First-principles data

According to GGA-PBE, HfGe4SiN8 [R3m] has a calculated direct gap E_g,dir of 1.319 eV.

At the r²SCAN+D3(BJ) level, ordered In₀.₅Ga₀.₅Te [R3m, rhombohedral] shows a calculated direct gap E_g,dir of 0.429 eV.

At the GGA-PBEsol level, LaPb₂TaO₆ [R-3, rhombohedral] ([11-20]–[0001] shear strain: +2.4%) shows a calculated direct gap E_g,dir of 2.649 eV.

At the r2SCAN meta-GGA level, Tl₃BiSe₃ [R3m, rhombohedral] shows a calculated direct gap E_g,dir of 1.226 eV.

At the GW (G0W0 from PBE) level, SrCl₂ [Pnnm, orthorhombic] (lattice parameters set to CaCl₂ values) shows a calculated direct gap E_g,dir of 8.150 eV. Experimentally, unstrained SrCl2 (Fm-3m) has a band gap of 7.5 eV.

At the HSE06@PBE level, Al₃P₂As [Imm2, orthorhombic] (ε_[001] = +2%, uniaxial) shows a calculated direct gap E_g,dir of 2.280 eV.

At the DFT-LDA level, Sb2Se2Te [R-3m] (remark: doubtful: the gap is so narrow that the bands may be crossed or inverted) shows a calculated direct gap E_g,dir of 0.106 eV.

According to PBE0@PBE, InGaAlP₃ [Imm2, orthorhombic] (+1.5% isotropic strain within the (001) plane) has a calculated direct gap E_g,dir of 2.678 eV.

At the GGA-PBE level, C₃Si [P3m1, trigonal] ([0001]–[1-100] shear strain: +1.2%) shows a calculated direct gap E_g,dir of 3.471 eV.

According to GGA-PBEsol, LiAgCl2 [R-3m] has a calculated direct gap E_g,dir of 2.899 eV.

At the GGA-PBE level, NaCl-type LiBr (under 1.5 GPa) shows a calculated direct gap E_g,dir of 5.252 eV. In the lab, LiBr (rock salt, Fm-3m) at ambient pressure shows a band gap of 7.6 eV (mostly low-temperature values).

According to GW (G0W0 from PBE), ZrO₂ [P4₂/nmc, tetragonal] has a calculated direct gap E_g,dir of 5.666 eV. Experiment gives ZrO2 (tetragonal, P42/nmc) a smallest direct gap of 5.87 eV (film, nanostructure, 5 nm layers in Al2O3 nanolaminate, Al2O3 absorption subtracted, optical transmission and reflection).

At the HSE06 hybrid DFT level, LaYAl₂O₆ [P4/mmm, tetragonal] shows a calculated direct gap E_g,dir of 4.709 eV.

At the PBE0@PBE level, ordered Ge₀.₅Si₀.₅C [R3m, rhombohedral] shows a calculated direct gap E_g,dir of 4.356 eV.

According to HSE03, ordered Sc₀.₅In₀.₅N [R-3m, rhombohedral] (-0.8% isotropic strain within the (0001) plane) has a calculated direct gap E_g,dir of 3.664 eV.

According to GGA-PBE, wurtzite MgTe [P6₃mc, hexagonal] (-1% isotropic strain within the (0001) plane) has a calculated direct gap E_g,dir of 2.379 eV. As measured, unstrained MgTe (β, wurtzite, P63mc) has a band gap of 3.49 eV (direct).